Calculated properties

LAK on r2SCAN geometries gives a Ga atom (bonded to 4 O; 3.61 Å from the defect) at an O vacancy (charge 0; the missing O was bonded to 3 In and 1 Ga; nearest metals Ga at 1.8 Å, In at 2.0 Å, In at 2.3 Å, In at 2.6 Å and Ga at 3.6 Å) in amorphous InGaZnO4 (remark: such values missed their lab check; a learned potential made the glass; it may ionize in a larger cell) a quadrupole interaction constant C_Q of the ⁷¹Ga nucleus of 12.3 MHz.